First-principles data

## one silicon atom on free-standing single-layer hexagonal BN containing a single nitrogen vacancy, the relaxed defect's two sides differ, and one is called the upper
r²SCAN+rVV10 results
remark: barely checked against measurements
adsorption energy E_ads at the most favourable site (referenced to the free atom, positive means bound): 4.92 eV
energy relative to an adatom on the pristine sheet (at its deepest site): -4.18 eV

## α-Al2O3 [R-3c], Be on Al's site, charge +3, Be relaxed off the site, no free-carrier scattering, 1e20 defects/cm³, averaged over directions
PBEsol (partly with r²SCAN force constants) + T-matrix and Boltzmann transport results
remark: the same calculation in r2SCAN missed its lab check on dopants that give free carriers
κ_lat at room temperature with the defects modeled as pure mass disorder: 35.5 W/m-K

## adsorbed F2 on bare Ti(0001), coverage 0.84 per nm², reacted: split into 2 × F (on Ti), 1 F-F bond opened
r²SCAN+rVV10 results
remark: the slab's magnetism is unchecked; the slab's magnetism is probably much exaggerated
shortest bond from adsorbate F to surface Ti: 2.07 Å

## the reaction Rh(EtCp)(CO)2* + O* → Rh(CO)2* + cyclo[C(CH2CH3)(O)CHCHCHCH]* on Rh(111)
rev-vdW-DF2 results
remark: this method puts whole depositions too far uphill
surface reaction energy ΔE, each adsorbate in its own cell: 0.28 eV

## Si2N2O [Cmc21], Zn on Si's site, charge 0, spin 1, about C1 symmetry, nucleus: N with 2 Si at 1.66 to 1.67 Å and 1 Zn at 1.92 Å, 3.03 Å from the atom with the most spin
r²SCAN on HSE06 geometries results
remark: in a test radical the isotropic part was over 25% off the all-electron value
isotropic hyperfine parameter A_iso of ¹⁴N: 8.15 MHz
b(¹⁴N) in A∥ = a + 2b: 2.09 MHz

## an isolated pair of neutral V and Tc atoms, lowest electronic state found, relative to the separate atoms
scalar-relativistic Hartree-Fock results
remark: not checked against measurements
energy relative to the separated atoms at R = 0.25 Å: 10168.3 eV
energy relative to the separated atoms at R = 0.3 Å: 6747.6 eV
energy relative to the separated atoms at R = 0.35 Å: 4503.5 eV
energy relative to the separated atoms at R = 0.4 Å: 3137.1 eV
energy relative to the separated atoms at R = 0.45 Å: 2256.0 eV
energy relative to the separated atoms at R = 0.5 Å: 1656.7 eV

## gaseous ZrMe2⁺, doublet, cation of: dimethylzirconium
ωB97X-D3(BJ) results
central atom–ligand distance d(Zr–C): 2.133 Å
θ(C–Zr–C): 102 degrees

## gas-phase electron-impact dissociative ionization e + Co(OAc)2 → Co(OAc)⁺ + OAc + 2e
ωB97M-V//ωB97X-D3(BJ) results
remark: not checked against measurements
thermodynamic threshold (T = 0 K): 12.18 eV

## α-cristobalite SiO2(101) surface with a single-silanol density of 4.9 nm⁻², reaction O-HfCl3* + Me2NNH2 → O-HfCl2(NHNMe2)* + HCl (co-reactant's ligand exchange; following O-H* + HfCl4 → O-HfCl3* + HCl; the grafted Hf is bonded to one O and one OH of the surface), 1.63 nm² slab cell
transition-state theory on ωB97M-V//r²SCAN+rVV10 results
remark: r2SCAN+rVV10 missed its lab check on barriers; a barrierless path may exist; a lower path may exist; the products lie above the transition state; the saddle may be that of another motion
base-10 logarithm of the per-site rate (s⁻¹, per free site) of barrier crossing from the gas at 1 Torr and 200 °C: 3.5
base-10 logarithm of the per-site rate (s⁻¹, per free site) of barrier crossing from the gas at 1 Torr and 300 °C: 3.1
base-10 logarithm of the per-site rate (s⁻¹, per free site) of barrier crossing from the gas at 1 Torr and 400 °C: 2.9
log10 of the rate constant in s⁻¹ from the adsorbed state at 100 °C: 1.3
log10 of the rate constant in s⁻¹ from the adsorbed state at 200 °C: 4.0
log10 of the rate constant in s⁻¹ from the adsorbed state at 300 °C: 5.8

## Si(100)-p(2×2) (clean, buckled dimers), N atom (bonded to 2 H and N) of intact adsorbed N2H4, adsorbed at a surface density of 0.85 × 10¹⁴ per cm²
r²SCAN+rVV10 results
remark: at best metastable, as a reacted form is lower
N-H bond distance: 1.02 Å
d_N-N: 1.46 Å
Δz above the uppermost heavy atom of the adsorbate-free surface: 2.3 Å

## gaseous SiHF3⁻, doublet, anion of: trifluorosilane
ωB97X-D3(BJ) results
remark: the ion is at best metastable
Si–H separation: 1.508 Å
shortest Si–F bond length (central atom to ligand): 1.653 Å
largest Si–F separation between centre and ligand: 1.707 Å
minimum bond angle θ(F–Si–F): 94 degrees
max. bond angle F-Si-F: 166 degrees
smallest F–Si–H valence angle: 94 degrees

## β-ZrF4(-111), reaction Zr* + 4 F* + C2H6(g) → Zr vacancy + ZrF3(C2H5)(g) + HF(g) at a top Zr atom (originally bonded to 6 F), 1.80 nm² cell
ωB97M-V//r²SCAN+rVV10 results
remark: r2SCAN+rVV10 missed its lab check on which materials etch
energy of the overall reaction per atom removed: 5.15 eV